In$_{0.6875}$Ga$_{0.3125}$As–In$_{0.5625}$Al$_{0.4375}$As$_{0.25}$P$_{0.75}$ heterointerface on InP(001) / HSE06 + SOC / conduction band offset ΔE$_{c}$ (positive if lower in In$_{0.6875}$Ga$_{0.3125}$As) 0.863 eV / valence band offset ΔE$_{v}$ (positive if lower in In$_{0.5625}$Al$_{0.4375}$As$_{0.25}$P$_{0.75}$) 0.500 eV / calculated energy gap of In$_{0.6875}$Ga$_{0.3125}$As 0.477 eV / calculated energy gap of In$_{0.5625}$Al$_{0.4375}$As$_{0.25}$P$_{0.75}$ 1.84 eV
Si$_{0.96875}$Sn$_{0.03125}$–Si$_{0.25}$Ge$_{0.75}$ heterointerface on Si$_{0.25}$Ge$_{0.75}$(001) / HSE06 + SOC / conduction band offset ΔE$_{c}$ (positive if lower in Si$_{0.96875}$Sn$_{0.03125}$) 0.623 eV / valence band offset ΔE$_{v}$ (positive if lower in Si$_{0.25}$Ge$_{0.75}$) -0.357 eV / calculated energy gap of Si$_{0.96875}$Sn$_{0.03125}$ 0.659 eV / calculated energy gap of Si$_{0.25}$Ge$_{0.75}$ 0.925 eV
Si$_{0.8125}$Ge$_{0.1875}$–Ge heterointerface on Si$_{0.8125}$Ge$_{0.1875}$(001) / HSE06 + SOC / conduction band offset ΔE$_{c}$ (positive if lower in Si$_{0.8125}$Ge$_{0.1875}$) 0.365 eV / valence band offset ΔE$_{v}$ (positive if lower in Ge) -0.852 eV / calculated energy gap of Si$_{0.8125}$Ge$_{0.1875}$ 1.04 eV / calculated energy gap of Ge 0.553 eV
GaAs$_{0.6875}$P$_{0.3125}$–Al$_{0.1875}$Ga$_{0.8125}$As heterointerface on GaAs(001) / HSE06 + SOC / conduction band offset ΔE$_{c}$ (positive if lower in GaAs$_{0.6875}$P$_{0.3125}$) -0.0404 eV / valence band offset ΔE$_{v}$ (positive if lower in Al$_{0.1875}$Ga$_{0.8125}$As) 0.0248 eV / calculated energy gap of GaAs$_{0.6875}$P$_{0.3125}$ 1.55 eV / calculated energy gap of Al$_{0.1875}$Ga$_{0.8125}$As 1.53 eV
ZnTe–AlSb heterointerface on AlSb(110) / HSE06 + SOC (remark: this method failed a lab check: barrier for electrons) / conduction band offset ΔE$_{c}$ (positive if lower in ZnTe) 0.0762 eV
In$_{0.4375}$Ga$_{0.5625}$As–In$_{0.4375}$Al$_{0.4375}$Ga$_{0.125}$As heterointerface on InP(001) / HSE06 + SOC / conduction band offset ΔE$_{c}$ (positive if lower in In$_{0.4375}$Ga$_{0.5625}$As) 0.429 eV / valence band offset ΔE$_{v}$ (positive if lower in In$_{0.4375}$Al$_{0.4375}$Ga$_{0.125}$As) 0.236 eV / calculated energy gap of In$_{0.4375}$Ga$_{0.5625}$As 0.627 eV / calculated energy gap of In$_{0.4375}$Al$_{0.4375}$Ga$_{0.125}$As 1.29 eV
In$_{0.75}$Ga$_{0.25}$P–InP heterointerface on InP(001) / HSE06 + SOC / conduction band offset ΔE$_{c}$ (positive if lower in In$_{0.75}$Ga$_{0.25}$P) -0.0421 eV / valence band offset ΔE$_{v}$ (positive if lower in InP) 0.0888 eV / calculated energy gap of In$_{0.75}$Ga$_{0.25}$P 1.34 eV / calculated energy gap of InP 1.38 eV
Zn$_{0.75}$Mg$_{0.25}$Se–MgS$_{0.1875}$Se$_{0.8125}$ heterointerface on Hg$_{0.0625}$Cd$_{0.9375}$S(001) / HSE06 + SOC / conduction band offset ΔE$_{c}$ (positive if lower in Zn$_{0.75}$Mg$_{0.25}$Se) 0.443 eV / valence band offset ΔE$_{v}$ (positive if lower in MgS$_{0.1875}$Se$_{0.8125}$) 0.803 eV / calculated energy gap of Zn$_{0.75}$Mg$_{0.25}$Se 2.37 eV / calculated energy gap of MgS$_{0.1875}$Se$_{0.8125}$ 3.61 eV
GaAs–GaAs$_{0.625}$P$_{0.375}$ heterointerface on GaAs(001) / HSE06 + SOC / conduction band offset ΔE$_{c}$ (positive if lower in GaAs) 0.196 eV / valence band offset ΔE$_{v}$ (positive if lower in GaAs$_{0.625}$P$_{0.375}$) 0.105 eV / calculated energy gap of GaAs 1.30 eV / calculated energy gap of GaAs$_{0.625}$P$_{0.375}$ 1.61 eV
Ge–Si$_{0.15625}$Ge$_{0.84375}$ heterointerface on Si$_{0.5}$Ge$_{0.5}$(001) / HSE06 + SOC / conduction band offset ΔE$_{c}$ (positive if lower in Ge) -0.0505 eV / valence band offset ΔE$_{v}$ (positive if lower in Si$_{0.15625}$Ge$_{0.84375}$) 0.164 eV / calculated energy gap of Ge 0.681 eV / calculated energy gap of Si$_{0.15625}$Ge$_{0.84375}$ 0.794 eV
In0.9375Ga0.0625As/In0.6875Al0.3125As on InP(001) / HSE06 + SOC / conduction band offset ΔE$_{c}$ (positive if lower in In$_{0.9375}$Ga$_{0.0625}$As) 0.432 eV / valence band offset ΔE$_{v}$ (positive if lower in In$_{0.6875}$Al$_{0.3125}$As) 0.225 eV / calculated energy gap of In$_{0.9375}$Ga$_{0.0625}$As 0.346 eV / calculated energy gap of In$_{0.6875}$Al$_{0.3125}$As 1.00 eV
In$_{0.125}$Al$_{0.8125}$Ga$_{0.0625}$N–GaN heterointerface on In$_{0.125}$Ga$_{0.875}$N(0001) / HSE06 + SOC / conduction band offset ΔE$_{c}$ (positive if lower in In$_{0.125}$Al$_{0.8125}$Ga$_{0.0625}$N) -0.609 eV / calculated energy gap of In$_{0.125}$Al$_{0.8125}$Ga$_{0.0625}$N 4.03 eV / calculated energy gap of GaN 3.04 eV
GaSb–In$_{0.6875}$Ga$_{0.3125}$As$_{0.9375}$Sb$_{0.0625}$ heterointerface on In$_{0.6875}$Ga$_{0.3125}$As$_{0.9375}$Sb$_{0.0625}$(001) / HSE06 + SOC / conduction band offset ΔE$_{c}$ (positive if lower in GaSb) -0.976 eV / valence band offset ΔE$_{v}$ (positive if lower in In$_{0.6875}$Ga$_{0.3125}$As$_{0.9375}$Sb$_{0.0625}$) 0.636 eV / calculated energy gap of GaSb 0.690 eV / calculated energy gap of In$_{0.6875}$Ga$_{0.3125}$As$_{0.9375}$Sb$_{0.0625}$ 0.349 eV
Al$_{0.1875}$Ga$_{0.8125}$N–In$_{0.125}$Al$_{0.125}$Ga$_{0.75}$N heterointerface on Al$_{0.1875}$Ga$_{0.8125}$N(0001) / HSE06 + SOC / conduction band offset ΔE$_{c}$ (positive if lower in Al$_{0.1875}$Ga$_{0.8125}$N) -0.418 eV / calculated energy gap of Al$_{0.1875}$Ga$_{0.8125}$N 3.60 eV / calculated energy gap of In$_{0.125}$Al$_{0.125}$Ga$_{0.75}$N 2.94 eV
PbSn0.75Ti0.25O3/PbHfO3 on BaHf0.5Ti0.5O3(001) / a dielectric-dependent hybrid + SOC (remark: this method failed a lab check: barrier for electrons) / conduction band offset ΔE$_{c}$ (positive if lower in PbSn$_{0.75}$Ti$_{0.25}$O$_{3}$) 0.471 eV
CdSe–CdTe heterointerface on CdSe$_{0.5}$Te$_{0.5}$(001) / HSE06 + SOC / conduction band offset ΔE$_{c}$ (positive if lower in CdSe) 0.669 eV / valence band offset ΔE$_{v}$ (positive if lower in CdTe) -0.679 eV / calculated energy gap of CdSe 1.24 eV / calculated energy gap of CdTe 1.23 eV
Cd0.1875Mg0.8125Se/Cd0.8125Mg0.1875S on InP(001) / HSE06 + SOC / conduction band offset ΔE$_{c}$ (positive if lower in Cd$_{0.1875}$Mg$_{0.8125}$Se) -0.688 eV / valence band offset ΔE$_{v}$ (positive if lower in Cd$_{0.8125}$Mg$_{0.1875}$S) 0.109 eV / calculated energy gap of Cd$_{0.1875}$Mg$_{0.8125}$Se 3.01 eV / calculated energy gap of Cd$_{0.8125}$Mg$_{0.1875}$S 2.43 eV
Zn0.375Cd0.625Se/Zn0.6875Cd0.3125S0.375Se0.5Te0.125 on InP(001) / HSE06 + SOC / conduction band offset ΔE$_{c}$ (positive if lower in Zn$_{0.375}$Cd$_{0.625}$Se) 0.274 eV / valence band offset ΔE$_{v}$ (positive if lower in Zn$_{0.6875}$Cd$_{0.3125}$S$_{0.375}$Se$_{0.5}$Te$_{0.125}$) -0.133 eV / calculated energy gap of Zn$_{0.375}$Cd$_{0.625}$Se 1.62 eV / calculated energy gap of Zn$_{0.6875}$Cd$_{0.3125}$S$_{0.375}$Se$_{0.5}$Te$_{0.125}$ 1.76 eV
GaAs$_{0.1875}$Sb$_{0.8125}$–GaSb heterointerface on GaAs$_{0.1875}$Sb$_{0.8125}$(001) / HSE06 + SOC / conduction band offset ΔE$_{c}$ (positive if lower in GaAs$_{0.1875}$Sb$_{0.8125}$) 0.257 eV / valence band offset ΔE$_{v}$ (positive if lower in GaSb) -0.144 eV / calculated energy gap of GaAs$_{0.1875}$Sb$_{0.8125}$ 0.549 eV / calculated energy gap of GaSb 0.662 eV
K0.5Na0.5TaO3/KTaO3 on LaScO3(001) / a dielectric-dependent hybrid + SOC (remark: this method failed a lab check: barrier for electrons) / conduction band offset ΔE$_{c}$ (positive if lower in K$_{0.5}$Na$_{0.5}$TaO$_{3}$) -0.0965 eV
InP–Hg$_{0.25}$Cd$_{0.75}$S$_{0.4375}$Se$_{0.5625}$ heterointerface on Hg$_{0.25}$Cd$_{0.75}$S$_{0.4375}$Se$_{0.5625}$(110) / HSE06 + SOC (remark: this method failed a lab check: barrier for electrons) / conduction band offset ΔE$_{c}$ (positive if lower in InP) -0.344 eV
In$_{0.0625}$Ga$_{0.9375}$Sb–In$_{0.125}$Al$_{0.0625}$Ga$_{0.8125}$Sb heterointerface on GaSb(001) / HSE06 + SOC / conduction band offset ΔE$_{c}$ (positive if lower in In$_{0.0625}$Ga$_{0.9375}$Sb) 0.0402 eV / valence band offset ΔE$_{v}$ (positive if lower in In$_{0.125}$Al$_{0.0625}$Ga$_{0.8125}$Sb) -0.000701 eV / calculated energy gap of In$_{0.0625}$Ga$_{0.9375}$Sb 0.499 eV / calculated energy gap of In$_{0.125}$Al$_{0.0625}$Ga$_{0.8125}$Sb 0.539 eV
In$_{0.375}$Ga$_{0.625}$Sb–In$_{0.1875}$Ga$_{0.8125}$Sb heterointerface on GaSb(001) / HSE06 + SOC / conduction band offset ΔE$_{c}$ (positive if lower in In$_{0.375}$Ga$_{0.625}$Sb) 0.0323 eV / valence band offset ΔE$_{v}$ (positive if lower in In$_{0.1875}$Ga$_{0.8125}$Sb) 0.0640 eV / calculated energy gap of In$_{0.375}$Ga$_{0.625}$Sb 0.329 eV / calculated energy gap of In$_{0.1875}$Ga$_{0.8125}$Sb 0.425 eV
In$_{0.1875}$Al$_{0.3125}$Ga$_{0.5}$As$_{0.375}$P$_{0.625}$–GaAs$_{0.8125}$P$_{0.1875}$ heterointerface on GaAs(001) / HSE06 + SOC / conduction band offset ΔE$_{c}$ (positive if lower in In$_{0.1875}$Al$_{0.3125}$Ga$_{0.5}$As$_{0.375}$P$_{0.625}$) -0.126 eV / valence band offset ΔE$_{v}$ (positive if lower in GaAs$_{0.8125}$P$_{0.1875}$) -0.380 eV / calculated energy gap of In$_{0.1875}$Al$_{0.3125}$Ga$_{0.5}$As$_{0.375}$P$_{0.625}$ 1.97 eV / calculated energy gap of GaAs$_{0.8125}$P$_{0.1875}$ 1.46 eV
Zn0.125Cd0.875Te/Hg0.3125Mg0.6875S0.125Se0.25Te0.625 on Zn0.25Cd0.75Te(001) / HSE06 + SOC / conduction band offset ΔE$_{c}$ (positive if lower in Zn$_{0.125}$Cd$_{0.875}$Te) -0.258 eV / valence band offset ΔE$_{v}$ (positive if lower in Hg$_{0.3125}$Mg$_{0.6875}$S$_{0.125}$Se$_{0.25}$Te$_{0.625}$) 0.425 eV / calculated energy gap of Zn$_{0.125}$Cd$_{0.875}$Te 1.30 eV / calculated energy gap of Hg$_{0.3125}$Mg$_{0.6875}$S$_{0.125}$Se$_{0.25}$Te$_{0.625}$ 1.47 eV
In$_{0.125}$Al$_{0.25}$Ga$_{0.625}$Sb–AlAs$_{0.125}$Sb$_{0.875}$ heterointerface on GaSb(001) / HSE06 + SOC / conduction band offset ΔE$_{c}$ (positive if lower in In$_{0.125}$Al$_{0.25}$Ga$_{0.625}$Sb) 0.243 eV / valence band offset ΔE$_{v}$ (positive if lower in AlAs$_{0.125}$Sb$_{0.875}$) 0.444 eV / calculated energy gap of In$_{0.125}$Al$_{0.25}$Ga$_{0.625}$Sb 0.821 eV / calculated energy gap of AlAs$_{0.125}$Sb$_{0.875}$ 1.51 eV
In$_{0.8125}$Ga$_{0.1875}$As–In$_{0.5625}$Al$_{0.1875}$Ga$_{0.25}$As heterointerface on In$_{0.625}$Al$_{0.375}$As(001) / HSE06 + SOC / conduction band offset ΔE$_{c}$ (positive if lower in In$_{0.8125}$Ga$_{0.1875}$As) 0.271 eV / valence band offset ΔE$_{v}$ (positive if lower in In$_{0.5625}$Al$_{0.1875}$Ga$_{0.25}$As) 0.142 eV / calculated energy gap of In$_{0.8125}$Ga$_{0.1875}$As 0.412 eV / calculated energy gap of In$_{0.5625}$Al$_{0.1875}$Ga$_{0.25}$As 0.825 eV
AlAs$_{0.1875}$Sb$_{0.8125}$–AlSb heterointerface on In$_{0.25}$Ga$_{0.75}$Sb(001) / HSE06 + SOC / conduction band offset ΔE$_{c}$ (positive if lower in AlAs$_{0.1875}$Sb$_{0.8125}$) 0.187 eV / valence band offset ΔE$_{v}$ (positive if lower in AlSb) -0.0146 eV / calculated energy gap of AlAs$_{0.1875}$Sb$_{0.8125}$ 1.28 eV / calculated energy gap of AlSb 1.46 eV
GaSb–In$_{0.1875}$Ga$_{0.8125}$As$_{0.25}$Sb$_{0.75}$ heterointerface on GaSb(001) / HSE06 + SOC / conduction band offset ΔE$_{c}$ (positive if lower in GaSb) -0.339 eV / valence band offset ΔE$_{v}$ (positive if lower in In$_{0.1875}$Ga$_{0.8125}$As$_{0.25}$Sb$_{0.75}$) 0.0632 eV / calculated energy gap of GaSb 0.589 eV / calculated energy gap of In$_{0.1875}$Ga$_{0.8125}$As$_{0.25}$Sb$_{0.75}$ 0.313 eV
β-Ga$_{2}$O$_{3}$–β-Al$_{1.5}$In$_{0.5}$O$_{3}$ heterointerface on β-Ga$_{2}$O$_{3}$(001) / a dielectric-dependent hybrid + SOC / conduction band offset ΔE$_{c}$ (positive if lower in β-Ga$_{2}$O$_{3}$) 0.813 eV / calculated energy gap of β-Ga$_{2}$O$_{3}$ 5.04 eV / calculated energy gap of β-Al$_{1.5}$In$_{0.5}$O$_{3}$ 6.11 eV
β-AlGaO$_{3}$–β-Al$_{0.75}$In$_{0.25}$GaO$_{3}$ heterointerface on β-AlGaO$_{3}$(010) / a dielectric-dependent hybrid + SOC / conduction band offset ΔE$_{c}$ (positive if lower in β-AlGaO$_{3}$) -0.654 eV / calculated energy gap of β-AlGaO$_{3}$ 6.41 eV / calculated energy gap of β-Al$_{0.75}$In$_{0.25}$GaO$_{3}$ 5.66 eV
SrSn$_{0.25}$Ti$_{0.75}$O$_{3}$–LaGaO$_{3}$ heterointerface on SrTiO$_{3}$(001) / a dielectric-dependent hybrid + SOC (remark: this method failed a lab check: barrier for electrons) / conduction band offset ΔE$_{c}$ (positive if lower in SrSn$_{0.25}$Ti$_{0.75}$O$_{3}$) 1.94 eV